NiMnSe2 (space group P-3m1)
functional: HSE06
computed band gap: 1.3 eV